DFT results

## bilayer of SnSSe (Se-Sn-S from the bottom) on GaSe with its upper layer shifted 5/12 of the cell's long diagonal from AbbA AbC stacking, sites lettered bottom to top, anions in capitals, strained to a common lattice, AbbA BcA at 1/3
r2SCAN+rVV10 results
remark: not checked against measurements
total-energy difference E_tot − E_tot(AbbA BcA): 8.11 meV per unit cell
van der Waals gap (distance between facing atomic planes): 3.322 Å
out-of-plane potential difference (top minus bottom, in vacuum): -350.0 mV